DFT results

Calculations on ilmenite TiSnO3 with a search for hops corrected in HSE06 (with a learned potential, which alone relaxed some or all structures) yield a HSE06 diffusion barrier for interstitial copper along the most favourable path of 1.004 eV.
With a search for hops corrected in HSE06 (with a learned potential, which alone relaxed some or all structures), we obtain for ZnO (zinc(II) oxide) a HSE06 diffusion barrier for interstitial copper along the most favourable path of 0.344 eV.
With a search for hops corrected in HSE06 (with a learned potential, which alone relaxed some or all structures), we obtain for Zn2NiSeO6 in R3, No. 146 (ion: Cu, by: interstitial, directions: 1) a HSE06 diffusion barrier for interstitial copper along the most favourable path of 0.76 eV.
With HSE06 (on a learned potential's structures, which DFT didn't relax again where its forces were small, with any size correction from that potential's own relaxations, and in HSE06's lattice), we obtain for CaFeO(AsO4) in P212121, No. 19 a HSE06 diffusion barrier for interstitial copper along the most favourable path of 1.215 eV.
With HSE06 (on a learned potential's structures, which DFT didn't relax again where its forces were small, with any size correction from that potential's own relaxations, and in HSE06's lattice), we obtain for BiGaO3 in R3c, No. 161 (ion: Cu, by: interstitial, directions: 1) a HSE06 diffusion barrier for interstitial copper along the most favourable path of 0.886 eV.
Calculations on BaGe2O5 in Cmce with a search for hops corrected in HSE06 (with a learned potential, which alone relaxed some or all structures) yield a HSE06 diffusion barrier for interstitial copper along the most favourable path of 0.236 eV.
Calculations on calcite-type indium orthoborate with HSE06 (on a learned potential's structures, which DFT didn't relax again where its forces were small, with any size correction from that potential's own relaxations, and in HSE06's lattice) yield a HSE06 diffusion barrier for interstitial copper along the most favourable path of 0.293 eV.
Calculations on LaV3O9 in P21/m, No. 11 with HSE06 (on a learned potential's structures, which DFT didn't relax again where its forces were small, with any size correction from that potential's own relaxations, and in HSE06's lattice) yield a HSE06 diffusion barrier for interstitial copper along the most favourable path of 0.344 eV.
Calculations on NiV2O6 in P-1 with HSE06 (on a learned potential's structures, which DFT didn't relax again where its forces were small, with any size correction from that potential's own relaxations, and in HSE06's lattice) (remark: here with no correction for the supercell's size) yield a HSE06 diffusion barrier for interstitial copper along the most favourable path of 1.225 eV.
With a search for hops corrected in HSE06 (with a learned potential, which alone relaxed some or all structures), we obtain for Ca2Nb2O7 (calcium pyroniobate) in Fd-3m, No. 227 a HSE06 diffusion barrier for interstitial copper along the most favourable path of 1.828 eV.
With HSE06 (on a learned potential's structures, which DFT didn't relax again where its forces were small, with any size correction from that potential's own relaxations, and in HSE06's lattice), we obtain for scheelite-type BaMoO4 in I41/a a HSE06 diffusion barrier for interstitial copper along the most favourable path of 0.55 eV.
Calculations on La2SnO5 in Pnma with HSE06 (on a learned potential's structures, which DFT didn't relax again where its forces were small, with any size correction from that potential's own relaxations, and in HSE06's lattice) yield a HSE06 diffusion barrier for interstitial copper along the most favourable path of 0.733 eV.